DFT results

* CdF2 (P42/mnm): PBE frequency of the lowest Γ-point optical mode (negative values denote imaginary frequencies) 45.15 cm^-1, average ε_∞ 2.576, long-wavelength index of refraction (isotropic average) 1.605, birefringence (n_e − n_o) 0.044 [measured: CdF2 (Fm-3m): refractive index = 1.562 (at 589 nm); CdF2 (fluorite, Fm-3m): electronic permittivity = 2.4]
* hcp Cd, +2.25% uniaxial strain along [11-20], other dimensions held: LDA average DOS within approximately ±0.2 eV of the Fermi level 0.305 states/eV per atom, average band velocity magnitude at E_F 11.87 10⁵ m/s
* Mg2SnS3 (P-3m1, no. 164): PBEsol directionally averaged hole effective mass (harmonic mean) 0.437 mₑ, Voigt–Reuss–Hill shear modulus 39.69 GPa, modulus of elasticity (Hill average) 100.5 GPa, elastic stiffness constant C11 115.8 GPa, elastic stiffness constant C12 42.78 GPa
* ordered GeS1.5Se0.5, free-standing 2D crystal: r2SCAN average nearest-neighbor distance 2.427 angstrom, out-of-plane distance between the outermost atoms 2.898 angstrom, lattice parameter a 3.468 angstrom, length of lattice vector b 5.992 angstrom, mean distance between the germanium site and the 6 closest atoms 2.445 angstrom